Calculated properties

## TlPdCl₆ [C2/m]
r2SCAN+rVV10 shifted to the HSE06 gap results
optical absorption coefficient for vertical transitions at a wavelength of 589 nm: 18 per μm

## tetragonal CsAuCl₃ perovskite [I4/mmm]
r2SCAN+rVV10 shifted to the HSE06 gap results
optical absorption coefficient for vertical transitions at a wavelength of 589 nm: 43 per μm
η_max of an ideal 0.5 μm thick solar cell (direct transitions only): 29.8 %

## SrCrOsO₆ [P312]
r2SCAN shifted to the HSE06 gap results
optical absorption coefficient for vertical transitions at a wavelength of 589 nm: 39 per μm

## RbAuPo [Pmma]
r2SCAN+rVV10 shifted to the HSE06 gap results
optical absorption coefficient for vertical transitions at a wavelength of 589 nm: 11 per μm
η_max of an ideal 0.5 μm thick solar cell (direct transitions only): 23.2 %

## ZnSn₂Se₄ [C2]
r2SCAN+rVV10 shifted to the HSE06 gap results
optical absorption coefficient for vertical transitions at a wavelength of 589 nm: 25 per μm

## K₂CrHf₂S₆ [C2/m]
r2SCAN shifted to the HSE06 gap results
optical absorption coefficient for vertical transitions at a wavelength of 589 nm: 11 per μm

## LiSr₃IrO₆ [C2/c]
r2SCAN shifted to the HSE06 gap results
optical absorption coefficient for vertical transitions at a wavelength of 589 nm: 11 per μm

## MgTi₃O₆ [R3̄]
r2SCAN+U shifted to the HSE06 gap results
optical absorption coefficient for vertical transitions at a wavelength of 589 nm: 46 per μm
η_max of an ideal 0.5 μm thick solar cell (direct transitions only): 26.9 %

## Ca2CuCoN2 [Pmmm]
r2SCAN shifted to the HSE06 gap results
optical absorption coefficient for vertical transitions at a wavelength of 589 nm: 25 per μm

## Rb2NaAmI6 [R-3m]
r2SCAN+rVV10 shifted to the HSE06 gap results
optical absorption coefficient for vertical transitions at a wavelength of 589 nm: 10 per μm

## Rb₂HgO [Cm]
r2SCAN+rVV10 shifted to the HSE06 gap results
optical absorption coefficient for vertical transitions at a wavelength of 589 nm: 21 per μm

## Mg₂BiBr [Cmcm]
r2SCAN shifted to the HSE06 gap with spin–orbit coupling results
optical absorption coefficient for vertical transitions at a wavelength of 589 nm: 4.7 per μm

## PaUO₄ [I4₁/amd]
r2SCAN+U shifted to the HSE06 gap results
optical absorption coefficient for vertical transitions at a wavelength of 589 nm: 17 per μm

## Mn6OF11 [C2]
r2SCAN+U shifted to the HSE06 gap results
optical absorption coefficient for vertical transitions at a wavelength of 589 nm: 6.3 per μm

## CaAgW₂O₈ [P1̄]
r2SCAN shifted to the HSE06 gap results
optical absorption coefficient for vertical transitions at a wavelength of 589 nm: 43 per μm

## Co₂Ti₃P₆TeO₂₄ [R3]
r2SCAN+U shifted to the HSE06 gap results
optical absorption coefficient for vertical transitions at a wavelength of 589 nm: 12 per μm